Simulation summary

## Sr4Ti5Si4O22 (C2/m)
r²SCAN results
bulk modulus: 141 GPa

## Ir2Si (No. 225)
r²SCAN results
net magnetic moment: 0.00 μB/atom